Compound	System	Theory	Remark	Lattice constant a [Å]	Lattice constant c [Å]	Mean distance from the doped site to its 6 nearest neighbours [Å]	Change in volume per atom [%]
majindeite (Mg2Mo3O8)	Te-on-Mo substitution, 1 out of 6	r²SCAN	doubtful: this method may have relaxed the cell to another structure than the given one	5.903	10.43	2.187	4.488